Task: estimate the MACE-MPA-0 (machine-learned potential) result for Co4PdPt3 in P-6m2 (remark: without LO-TO splitting).
Answer: highest optical phonon frequency at Γ 227 cm-1

Q: What does EAM (force field) give for Pt3Ag5 in P4/mmm (remark: without LO-TO splitting)?
A: The highest optical phonon frequency at Γ is 171 cm-1.

Task: estimate the PET-OMAD-S+D3(BJ) (machine-learned potential) result for Zr4SnS10 in C2/m (remark: without LO-TO splitting).
Answer: highest optical phonon frequency at Γ 341 cm-1

Task: estimate the PET-MAD-S 1.6 (machine-learned potential) result for CsBrF2 in P63/mmc (remark: without LO-TO splitting).
Answer: highest optical phonon frequency at Γ 491 cm-1

Q: What does MACE-MPA-0 (machine-learned potential) give for HfZr3O8 in C222 (remark: without LO-TO splitting)?
A: The highest optical phonon frequency at Γ is 688 cm-1.

Q: What does MACE-MPA-0 (machine-learned potential) give for Sr2TaO4 in I4/mmm (remark: without LO-TO splitting)?
A: The highest optical phonon frequency at Γ is 571 cm-1.

Task: estimate the PET-OMat-S (machine-learned potential) result for PbGe4SiN8 in I-4 (remark: without LO-TO splitting).
Answer: highest optical phonon frequency at Γ 841 cm-1

Task: estimate the MACE-MPA-0 (machine-learned potential) result for MoFe3Te4 in P-43m (remark: without LO-TO splitting).
Answer: highest optical phonon frequency at Γ 183 cm-1

Task: estimate the PET-OMat-S (machine-learned potential) result for MoIrCu2Al2 in Fmm2 (remark: without LO-TO splitting).
Answer: highest optical phonon frequency at Γ 359 cm-1

Q: What does PET-OMat-S (machine-learned potential) give for Nb3Co2Mo2 in R-3m (remark: without LO-TO splitting)?
A: The highest optical phonon frequency at Γ is 250 cm-1.

Q: What does MACE-MPA-0 (machine-learned potential) give for Mn2Ni3Au3 in Pmmm (remark: without LO-TO splitting)?
A: The highest optical phonon frequency at Γ is 229 cm-1.

Q: What does PET-OMat-S (machine-learned potential) give for LiYNiSn in F-43m (remark: without LO-TO splitting)?
A: The highest optical phonon frequency at Γ is 360 cm-1.

Task: estimate the PET-MAD-S 1.6 (machine-learned potential) result for WMoO6 in R3m (remark: without LO-TO splitting).
Answer: highest optical phonon frequency at Γ 1036 cm-1

Q: What does GGA-PBEsol give for AgC5N6H3 in P21/c (uniaxial strain ε = +1.2% along [001]) (remark: doubtful: the cell isn't fully relaxed; without LO-TO splitting)?
A: The highest optical phonon frequency at Γ is 3069 cm-1.

Task: estimate the PET-OMat-S (machine-learned potential) result for CaPd4O8 in R-3m (remark: without LO-TO splitting).
Answer: highest optical phonon frequency at Γ 529 cm-1

Q: What does rVV10 give for C5H4N2Se2 in P21/m (remark: without LO-TO splitting)?
A: The highest optical phonon frequency at Γ is 3150 cm-1.

Q: What does PET-OMat-S (machine-learned potential) give for MgZr3N4 in Pm-3m (remark: without LO-TO splitting)?
A: The highest optical phonon frequency at Γ is 505 cm-1.

Q: What does SevenNet-l3i5 (machine-learned potential) give for Ag6Si in R-3m (remark: without LO-TO splitting)?
A: The highest optical phonon frequency at Γ is 148 cm-1.

Task: estimate the r2SCAN meta-GGA result for Na2HCl in P4/mmm (remark: without LO-TO splitting).
Answer: highest optical phonon frequency at Γ 540 cm-1

Q: What does rev-vdW-DF2 give for C5P4 in R3c (remark: without LO-TO splitting)?
A: The highest optical phonon frequency at Γ is 1503 cm-1.

Task: estimate the GGA-PBEsol result for MgPdGa in P21/c (remark: without LO-TO splitting).
Answer: highest optical phonon frequency at Γ 260 cm-1

Q: What does SevenNet-0 (machine-learned potential) give for In3Al2AsSb4 in Imm2 (remark: without LO-TO splitting)?
A: The highest optical phonon frequency at Γ is 297 cm-1.

Task: estimate the GGA-PBEsol result for MgCu2TiTe4 in I-42m (remark: without LO-TO splitting).
Answer: highest optical phonon frequency at Γ 287 cm-1

Q: What does PET-MAD-S 1.6 (machine-learned potential) give for CaZnGa3 in I-4m2 (remark: without LO-TO splitting)?
A: The highest optical phonon frequency at Γ is 245 cm-1.

Q: What does SevenNet-l3i5 (machine-learned potential) give for SrNiCuSi in R3m (remark: without LO-TO splitting)?
A: The highest optical phonon frequency at Γ is 333 cm-1.

Task: estimate the MACE-MPA-0 (machine-learned potential) result for WOs3 in Pmmn (remark: without LO-TO splitting).
Answer: highest optical phonon frequency at Γ 159 cm-1

Q: What does GGA-PBEsol give for Ni2SiGe in Fm-3m (remark: without LO-TO splitting)?
A: The highest optical phonon frequency at Γ is 229 cm-1.

Task: estimate the PET-OMAD-S (machine-learned potential) result for Ga2Al3BAs6 in Cm (remark: without LO-TO splitting).
Answer: highest optical phonon frequency at Γ 566 cm-1

Task: estimate the r2SCAN meta-GGA result for InCuAl2O4 in P-6m2 (uniaxial strain ∥ [11-20]: -2.25%, transverse dimensions constant) (remark: without LO-TO splitting).
Answer: highest optical phonon frequency at Γ 829 cm-1

Q: What does HSE06 hybrid DFT give for ZrGa6 in Fm-3m (remark: without LO-TO splitting)?
A: The highest optical phonon frequency at Γ is 259 cm-1.

Task: estimate the r2SCAN+rVV10 result for TlPb2F5 in I4/mmm (remark: without LO-TO splitting).
Answer: highest optical phonon frequency at Γ 374 cm-1

Q: What does PET-OMat-S (machine-learned potential) give for Fe2V2O7 in C2/c (remark: without LO-TO splitting)?
A: The highest optical phonon frequency at Γ is 962 cm-1.